Simulation summary

Sr₂CuGa [No. 160], substitutional zirconium impurity at the strontium site (Zr_Sr) (site 1 of 2), 1 in 14 | r2SCAN+D3(BJ)-ATM | density of states within about 0.4 eV of the Fermi level 0.757 states/eV per atom
BaCu₂Si [No. 12] | LDA | density of states within about 0.4 eV of the Fermi level 0.440 states/eV per atom
SnSb3Te6, Se substituting for Te (site 3 of 6) in a sheet, 1 in 12 | r²SCAN | density of states within about 0.4 eV of the Fermi level 0.344 states/eV per atom
Nb6WIr [Amm2], Sn substituting for Nb (site 2 of 4), 4.17% Sn | r²SCAN | density of states within about 0.4 eV of the Fermi level 0.637 states/eV per atom
AgCu₆ [No. 148] | HISS | density of states within about 0.4 eV of the Fermi level 0.218 states/eV per atom
YSi3 [I4/mmm], In substituting for Y (17-fold site), 1 in 8 | GGA-PBEsol | density of states within about 0.4 eV of the Fermi level 0.367 states/eV per atom
Ti₆Al₂N [No. 164], substitutional zinc impurity at the aluminum site (Zn_Al), 1 in 6 | HISS (remark: doubtful: the cells may differ in a second way, such as a distortion that only some of them made, so their differences needn't come from the stated change) | density of states within about 0.4 eV of the Fermi level 0.512 states/eV per atom
ZrTiW₂Si₈ [No. 21], neutral silicon vacancy defect (v_Si) (next to 5 Si, 2 Ti, 2 W and 1 Zr), 24-atom cell | r²SCAN | density of states within about 0.4 eV of the Fermi level 0.304 states/eV per atom
WC-type ruthenium monoboride | HSE | density of states within about 0.4 eV of the Fermi level 0.208 states/eV per atom
Mg2In5Bi [Pbam], neutral Mg vacancy, 32-atom cell | SG4 | density of states within about 0.4 eV of the Fermi level 0.454 states/eV per atom
Ca₃Mg₄La [No. 123], neutral interstitial calcium (Caᵢ), 32-atom cell | LDA | density of states within about 0.4 eV of the Fermi level 0.903 states/eV per atom
rhombohedral bismuth, nickel on a lattice site (Ni_Bi), 1 in 32 | r²SCAN | density of states within about 0.4 eV of the Fermi level 0.297 states/eV per atom